Calculated properties

TaSi4Ge5 (Cm); GFN1-xTB (tight binding); computed band gap 0.00 eV
MgZnO2 (P3m1); r2SCAN meta-GGA; computed band gap 2.24 eV; vs experiment: Mg0.5Zn0.5O (alloy): band gap 4.5 eV (film)
ZnAl7 (R-3m); DFT-LDA; computed band gap 0.00 eV
TiF2Br2 (Cmmm); HSE06 hybrid DFT; computed band gap 1.70 eV
K2BiCPO7 (P21/m), uniaxially strained by +4.5% along [100], zero transverse strain; DFT (PBEsol); computed band gap 3.92 eV
alpha-HFeO2, (001) in-plane biaxial strain of +1.5%, no out-of-plane cell relaxation; DFT (PBE) (remark: not the ground state); computed band gap 0.00 eV
W4S5Se3 (P3m1); AM05; computed band gap 0.47 eV
CoCu5Sn6 (R-3), +3% (0001) biaxial strain; RPBE; computed band gap 0.00 eV